Simulation summary

When TiNbN2 (titanium niobium nitride) (P4/mmm) (uniaxially strained by -0.5% along [110]) is calculated with DFT-PBE, the cell parameter a is 3.063 Å, the lattice parameter c is 4.338 Å, the calculated density is 6.887 g/cc, the average distance from each atom to its closest neighbor is 2.160 Å, the min. Ti–1NN distance is 2.160 Å and the maximum first-shell Ti–neighbour separation r_max is 2.172 Å.
We ran vdW-DF-cx on K3Sb (potassium antimonide) (P63/mmc) and found that its theoretical direct band gap is 0.523 eV. Experiment gives it a band gap of 1.1 eV (hexagonal, Na3As type, n-type).